Computed values

Compound  Space group  Case  Functional  Remark  Doped-site bond distance d_avg, averaged over the 4 nearest neighbours [angstrom]
In3As2Sb  Cmc21  lead atom occupying an indium lattice site (PbIn) (site 3 of 3), 4.17% Pb doping  DFT-r2SCAN  doubtful: the k-mesh, or the interpolation on it, may be too coarse  2.847